Relaxed structures from a DFT study of the ligand transfer F* + HBr → Br* + HF, which hands Br to a top Al atom (originally bonded to 5 F) on α-AlF3(01-12) at its fivefold site

They can include metastable forms and reference structures, such as a clean host or a free molecule. Learned potentials proposed many of the starting structures, and made any amorphous part.

A slab (Al48BrF144H), relaxed in r2SCAN+rVV10 with the first 56 atoms held:
194
Lattice="13.872 0 0 0.5614 13.8607 0 0 0 25" pbc="T T F"
F 6.68 0.451 6
F 13.616 0.451 6.001
F 3.353 3.916 6
F 10.285 3.914 6.001
F 6.958 7.379 6.001
F 13.898 7.383 6
F 3.633 10.847 6
F 10.57 10.849 6.001
F 1.965 0.369 7.363
F 8.901 0.369 7.363
F 3.991 1.794 7.396
F 10.927 1.794 7.397
F 5.574 3.834 7.363
F 12.509 3.834 7.362
F 0.663 5.26 7.395
F 7.6 5.259 7.396
F 2.246 7.3 7.363
F 9.181 7.299 7.362
F 4.272 8.725 7.396
F 11.207 8.725 7.395
F 5.854 10.765 7.363
F 12.791 10.765 7.363
F 0.944 12.19 7.396
F 7.88 12.19 7.396
Al 0.153 0.141 7.579
Al 7.089 0.141 7.579
Al 3.762 3.606 7.579
Al 10.697 3.606 7.58
Al 0.434 7.072 7.579
Al 7.37 7.071 7.579
Al 4.042 10.536 7.579
Al 10.978 10.537 7.579
Al 3.605 0.18 7.966
Al 10.541 0.18 7.967
Al 0.277 3.646 7.966
Al 7.214 3.645 7.967
Al 3.886 7.111 7.966
Al 10.822 7.111 7.965
Al 0.559 10.576 7.966
Al 7.494 10.576 7.966
F 6.93 1.913 8.076
F 13.866 1.913 8.076
F 2.002 3.298 8.083
F 8.938 3.297 8.086
F 3.603 5.378 8.076
F 10.539 5.378 8.075
F 5.611 6.763 8.085
F 12.546 6.763 8.082
F 7.211 8.843 8.075
F 14.147 8.843 8.077
F 2.283 10.227 8.084
F 9.219 10.228 8.083
F 3.883 12.308 8.076
F 10.819 12.308 8.077
F 5.891 13.693 8.084
F 12.827 13.693 8.084
F 4.139 3.341 9.424
F 11.074 3.344 9.426
F 0.809 6.799 9.423
F 7.749 6.806 9.424
F 4.424 10.264 9.42
F 11.356 10.265 9.42
F 8.03 13.734 9.42
F 1.078 13.75 9.454
F 3.299 0.603 9.615
F 10.243 0.612 9.614
F 6.902 4.071 9.616
F 13.843 4.057 9.621
F 3.572 7.534 9.615
F 10.51 7.536 9.615
F 7.184 10.998 9.616
F 14.108 11.004 9.608
F 5.463 0.599 10.87
F 12.402 0.598 10.933
F 0.671 2.012 10.928
F 7.605 2.018 10.882
F 2.13 4.062 10.883
F 9.065 4.068 10.884
F 4.274 5.482 10.885
F 11.21 5.485 10.88
F 5.737 7.529 10.876
F 12.673 7.53 10.885
F 0.944 8.938 10.856
F 7.886 8.947 10.883
F 2.411 10.982 10.873
F 9.349 10.995 10.882
F 4.569 12.403 10.871
F 11.494 12.409 10.868
Al 7.209 0.278 11.138
Al 3.879 3.738 11.142
Al 10.817 3.744 11.145
Al 0.552 7.203 11.141
Al 7.489 7.207 11.14
Al 4.167 10.671 11.133
Al 11.1 10.673 11.133
Al 0.283 0.273 11.211
Al 10.68 0.282 11.345
Al 4.024 7.209 11.35
Al 0.694 10.666 11.323
Al 3.752 0.274 11.351
Al 0.417 3.741 11.364
Al 7.352 3.746 11.352
Al 10.959 7.21 11.351
Al 7.635 10.676 11.351
F 3.5 2.038 11.616
F 10.423 2.047 11.612
F 5.599 3.423 11.611
F 12.532 3.427 11.617
F 7.1 5.511 11.615
F 14.037 5.512 11.616
F 2.27 6.891 11.615
F 9.205 6.889 11.614
F 3.777 8.974 11.613
F 10.709 8.975 11.613
F 5.882 10.347 11.614
F 12.815 10.343 11.606
F 7.382 12.437 11.614
F 14.321 12.413 11.621
F 2.573 13.79 11.609
F 9.485 13.813 11.592
F 6.908 0.738 12.876
F 3.578 4.208 12.877
F 10.517 4.22 12.881
F 7.178 7.674 12.877
F 14.122 7.685 12.885
F 3.851 11.136 12.869
F 10.818 11.139 12.876
F 0.035 0.699 12.957
F 1.064 10.31 13.041
F 0.807 3.503 13.083
F 7.735 3.476 13.072
F 4.417 6.948 13.071
F 11.35 6.936 13.071
F 8.039 10.405 13.068
F 11.589 13.847 13.054
F 4.736 13.85 13.059
F 1.208 12.457 14.233
F 2.167 0.617 14.365
F 9.056 0.643 14.395
F 4.284 2.146 14.394
F 11.184 2.141 14.359
F 5.727 4.108 14.43
F 12.66 4.097 14.448
F 0.94 5.623 14.434
F 7.867 5.613 14.41
F 2.4 7.592 14.404
F 9.331 7.563 14.423
F 4.566 9.08 14.42
F 11.477 9.073 14.378
F 6.024 11.042 14.386
F 8.174 12.54 14.419
Al 7.313 0.417 14.529
Al 3.985 3.878 14.526
Al 10.922 3.882 14.533
Al 7.587 7.347 14.526
Al 0.664 7.354 14.534
Al 4.289 10.816 14.509
Al 11.188 10.803 14.527
F 12.951 10.998 14.545
Al 0.434 0.359 14.687
Al 0.875 10.781 14.812
Al 3.889 0.402 14.899
Al 10.815 0.404 14.883
Al 0.559 3.848 14.929
Al 7.49 3.865 14.917
Al 4.163 7.329 14.91
Al 11.097 7.33 14.906
Al 7.775 10.796 14.908
F 12.568 0.048 14.995
F 5.691 0.082 15.093
F 0.251 2.071 15.126
F 7.186 2.064 15.13
F 2.366 3.555 15.105
F 9.289 3.573 15.086
F 3.851 5.534 15.118
F 10.799 5.536 15.137
F 5.961 7.026 15.108
F 12.906 7.058 15.102
F 7.461 8.996 15.123
F 2.648 10.476 15.07
F 9.571 10.473 15.107
F 4.146 12.445 15.138
F 11.05 12.453 15.114
F 0.557 9.021 15.189
F 0.724 11.404 16.448
F 1.302 13.649 16.413
F 3.627 0.825 16.483
F 0.288 4.301 16.506
F 7.207 4.287 16.498
F 3.846 7.753 16.486
F 10.823 7.786 16.482
F 7.466 11.208 16.487
H 1.041 12.638 16.548
Br 10.446 0.987 17.094

A slab (Al48BrF144H), relaxed in r2SCAN+rVV10 with the first 56 atoms held:
194
Lattice="13.872 0 0 0.5614 13.8607 0 0 0 25" pbc="T T F"
F 6.68 0.451 6
F 13.616 0.451 6.001
F 3.353 3.916 6
F 10.285 3.914 6.001
F 6.958 7.379 6.001
F 13.898 7.383 6
F 3.633 10.847 6
F 10.57 10.849 6.001
F 1.965 0.369 7.363
F 8.901 0.369 7.363
F 3.991 1.794 7.396
F 10.927 1.794 7.397
F 5.574 3.834 7.363
F 12.509 3.834 7.362
F 0.663 5.26 7.395
F 7.6 5.259 7.396
F 2.246 7.3 7.363
F 9.181 7.299 7.362
F 4.272 8.725 7.396
F 11.207 8.725 7.395
F 5.854 10.765 7.363
F 12.791 10.765 7.363
F 0.944 12.19 7.396
F 7.88 12.19 7.396
Al 0.153 0.141 7.579
Al 7.089 0.141 7.579
Al 3.762 3.606 7.579
Al 10.697 3.606 7.58
Al 0.434 7.072 7.579
Al 7.37 7.071 7.579
Al 4.042 10.536 7.579
Al 10.978 10.537 7.579
Al 3.605 0.18 7.966
Al 10.541 0.18 7.967
Al 0.277 3.646 7.966
Al 7.214 3.645 7.967
Al 3.886 7.111 7.966
Al 10.822 7.111 7.965
Al 0.559 10.576 7.966
Al 7.494 10.576 7.966
F 6.93 1.913 8.076
F 13.866 1.913 8.076
F 2.002 3.298 8.083
F 8.938 3.297 8.086
F 3.603 5.378 8.076
F 10.539 5.378 8.075
F 5.611 6.763 8.085
F 12.546 6.763 8.082
F 7.211 8.843 8.075
F 14.147 8.843 8.077
F 2.283 10.227 8.084
F 9.219 10.228 8.083
F 3.883 12.308 8.076
F 10.819 12.308 8.077
F 5.891 13.693 8.084
F 12.827 13.693 8.084
F 4.146 3.341 9.423
F 0.816 6.801 9.421
F 7.746 6.808 9.425
F 4.418 10.272 9.425
F 11.359 10.265 9.415
F 1.099 13.728 9.418
F 8.022 13.74 9.427
F 11.061 3.358 9.457
F 3.292 0.604 9.616
F 10.226 0.602 9.613
F 6.918 4.064 9.623
F 13.835 4.082 9.606
F 3.57 7.535 9.615
F 10.507 7.518 9.615
F 7.177 10.998 9.615
F 14.119 10.998 9.616
F 5.453 0.6 10.885
F 12.398 0.591 10.858
F 0.683 2.012 10.863
F 7.603 2.017 10.9
F 2.138 4.07 10.851
F 9.072 4.065 10.94
F 4.276 5.484 10.892
F 11.213 5.472 10.935
F 5.733 7.533 10.873
F 12.676 7.521 10.866
F 0.946 8.943 10.887
F 7.881 8.95 10.888
F 2.408 10.991 10.883
F 9.342 10.996 10.868
F 4.553 12.415 10.887
F 11.496 12.405 10.864
Al 0.271 0.274 11.13
Al 7.209 0.278 11.149
Al 3.884 3.744 11.14
Al 0.551 7.203 11.135
Al 7.486 7.209 11.143
Al 4.161 10.675 11.142
Al 11.094 10.671 11.127
Al 10.824 3.732 11.215
Al 10.683 0.271 11.345
Al 0.426 3.742 11.319
Al 4.024 7.215 11.35
Al 10.958 7.208 11.348
Al 3.741 0.284 11.354
Al 7.356 3.748 11.369
Al 0.693 10.673 11.351
Al 7.632 10.679 11.353
F 3.488 2.049 11.614
F 10.436 2.021 11.622
F 5.594 3.426 11.616
F 12.565 3.397 11.607
F 7.093 5.514 11.616
F 14.051 5.5 11.619
F 2.27 6.888 11.611
F 9.201 6.893 11.616
F 3.772 8.976 11.617
F 10.706 8.975 11.591
F 12.812 10.35 11.608
F 5.876 10.353 11.615
F 7.377 12.439 11.614
F 14.32 12.437 11.614
F 2.547 13.819 11.613
F 9.488 13.803 11.604
F 6.884 0.729 12.886
F 13.829 0.751 12.866
F 3.558 4.204 12.888
F 7.161 7.679 12.876
F 14.113 7.653 12.879
F 3.855 11.142 12.879
F 10.784 11.131 12.859
F 0.899 3.473 13.03
F 10.564 4.126 12.965
F 11.668 13.841 13.05
F 4.112 0.02 13.08
F 7.713 3.48 13.09
F 4.412 6.944 13.071
F 11.368 6.983 13.054
F 1.077 10.391 13.071
F 8.021 10.421 13.076
F 12.731 4.139 14.235
F 9.06 0.651 14.278
F 2.092 0.622 14.448
F 11.221 2.099 14.403
F 4.205 2.153 14.432
F 7.859 5.626 14.421
F 2.39 7.572 14.389
F 9.318 7.607 14.389
F 4.543 9.082 14.418
F 11.488 9.081 14.381
F 6.007 11.041 14.424
F 12.94 11.024 14.433
F 1.193 12.535 14.375
Al 0.35 0.403 14.512
Al 7.324 0.429 14.539
Al 3.971 3.89 14.539
F 5.711 4.083 14.452
F 0.948 5.614 14.523
Al 0.65 7.369 14.53
Al 7.582 7.357 14.524
Al 4.267 10.819 14.527
Al 11.193 10.806 14.506
F 8.161 12.551 14.454
Al 10.986 3.861 14.705
Al 0.548 3.85 14.794
Al 3.875 0.396 14.926
Al 10.785 0.401 14.885
Al 7.508 3.87 14.933
Al 4.157 7.339 14.906
Al 11.082 7.351 14.882
Al 0.834 10.801 14.911
Al 7.772 10.799 14.927
F 10.775 5.597 15.033
F 5.677 0.116 15.096
F 12.605 0.097 15.127
F 0.23 2.077 15.08
F 9.283 3.573 15.103
F 3.839 5.537 15.128
F 5.949 7.036 15.104
F 12.902 7.038 15.103
F 0.534 9.003 15.149
F 7.448 9.001 15.132
F 2.635 10.497 15.088
F 9.574 10.483 15.098
F 4.135 12.461 15.138
F 11.062 12.459 15.065
F 7.203 2.063 15.152
F 2.315 3.597 15.155
F 11.631 3.692 16.423
F 13.892 4.163 16.443
F 3.575 0.812 16.508
H 12.658 3.919 16.548
F 7.191 4.306 16.506
F 3.823 7.745 16.483
F 10.808 7.78 16.466
F 0.568 11.242 16.49
F 7.473 11.198 16.511
Br 10.163 0.808 17.076
